Formula & Space group & Theory & Remark & Result \\
\hline
strontium magnesium copper antimonide (Sr$_{2}$MgCu$_{3}$Sb$_{4}$) & P-4m2 & r2SCAN & - & 11 component of the elastic stiffness tensor in Voigt notation 95.9 GPa; 12 component of the elastic stiffness tensor in Voigt notation 50.4 GPa; 13 component of the elastic stiffness tensor in Voigt notation 36.8 GPa; 33 component of the elastic stiffness tensor in Voigt notation 105 GPa; 44 component of the elastic stiffness tensor in Voigt notation 35.2 GPa; 66 component of the elastic stiffness tensor in Voigt notation 23.2 GPa \\
O$_{13}$P$_{3}$RhSi$_{2}$ & P321 & HSE06 & - & computed E$_{g}$ 4.38 eV \\
ordered AgGe$_{0.5}$Si$_{0.5}$Se$_{2}$ & Pmn2$_{1}$ & r2SCAN+rVV10 & - & atomic volume 24.5 Å^3/atom \\
intermetallic BaInSn$_{2}$ & Pnma & r2SCAN & - & average QTAIM atomic volume of Ba 30.3 Å³; average QTAIM atomic volume of In 31.4 Å³; average QTAIM atomic volume of Sn 35.9 Å³ \\
magnesium indium sulfide (MgIn$_{5}$S$_{8}$) & F-43m & r2SCAN & metallic, and in good metals electrons carry most of the heat & Pugh's ductility index (B/G) 3.76; longitudinal sound velocity v$_{L}$ 4.54 km/s; transverse speed of sound 2.01 km/s; mean acoustic wave velocity 2.27 km/s; θ$_{D}$ 237 K; minimum phonon thermal conductivity 0.59 W m-1 K-1 \\
intermetallic CaNiCu$_{11}$ & C2/m & r2SCAN & - & R(450 nm) 57 %; R(550 nm) 63 %; R(633 nm) 66 %; R(650 nm) 67 % \\
lanthanum manganese nitride (LaMnN$_{3}$) & Cmcm & r2SCAN & - & atomic volume 13.3 Å^3/atom \\
ZnIn5 & C2/m & r2SCAN & - & Fermi-level DOS projected onto Zn 3d orbitals (per eV per Zn atom) 0.006; Fermi-level DOS projected onto In 5s orbitals (per eV per In atom) 0.13; Fermi-level DOS projected onto In 5p orbitals (per eV per In atom) 0.32 \\
Ba$_{3}$O$_{16}$PbS$_{4}$ & Pm & r2SCAN & - & number of 3p electrons per sulfur atom in filled states 1.2; centre of gravity of the occupied S 3p states with respect to the top of the valence band -5.77 eV; number of 2p electrons per oxygen atom in filled states 4.9; centre of gravity of the occupied O 2p states with respect to the top of the valence band -2.55 eV \\
Ho & Fm-3m & r2SCAN & - & ω$_{p}$ 4.47 eV; rms electron group velocity at E$_{F}$ 4.16 ×10⁵ m/s; ρ$_{0λ}$ product 10.4 ×10⁻¹⁶ Ω m² \\
lithium lead nickel oxide (Li$_{4}$PbNiO$_{6}$) & C2 & r2SCAN+U & - & d$_{NN}$(Ni–O) 1.88 Å; d$_{NN}$(Li–O) 1.94 Å; d$_{NN}$(Pb–O) 2.16 Å \\
Zr2Ge & I4/mcm & r2SCAN & - & atomic volume 20.0 Å^3/atom \\
zirconium tin phosphide (Zr$_{2}$SnP) & R3m & r2SCAN & - & average QTAIM atomic volume of Zr 15.9 Å³; average QTAIM atomic volume of Sn 30.7 Å³; average QTAIM atomic volume of P 22.5 Å³ \\
CCl$_{2}$F$_{3}$I & Cmce & r2SCAN+rVV10 & - & E$_{hull}$ 149 meV atom⁻¹; cohesive energy per atom 3.14 eV per atom; density 3.11 g/cc; formation energy with SOC -1.078 eV per atom \\
barium palladium chloride (BaPdCl$_{5}$) & Immm & r2SCAN+rVV10 & - & E$_{hull}$ 17 meV atom⁻¹; cohesive energy per atom 3.56 eV per atom; density 3.87 g/cc \\
SrCu2GaSi & Imm2 & r2SCAN & - & bare Drude plasma energy 5.09 eV; lowest principal unscreened plasma frequency 4.49 eV; energy of the lowest plasmon mode 13.49 eV; fraction of incident sunlight absorbed by an opaque specimen 43 %; visible light transmittance of a 10 nm film 22 %; spectral width of the hyperbolic regime 0.00 eV \\